DFT results

- hexagonal Na₂LiP (P6₃/mmc): r2SCAN volume 20 Å³ per atom
- orthorhombic CsBeVO₄ (Pnma): r2SCAN volume 16 Å³ per atom
- tetragonal SrCuBi₂ (I4/mmm): r2SCAN+rVV10 volume 28 Å³ per atom
- CaEu2MoO6 (P21/c): r2SCAN volume 13 Å³ per atom
- cubic Na₆Au₂O (Fm-3m): r2SCAN volume 22 Å³ per atom
- monoclinic RaRuCl₆ (C2/c): r2SCAN+rVV10 volume 28 Å³ per atom
- Cs3Te2S (P-62m): r2SCAN+rVV10 volume 48 Å³ per atom
- trigonal Mg₂Rh₃Sn (P-3m1): r2SCAN volume 15 Å³ per atom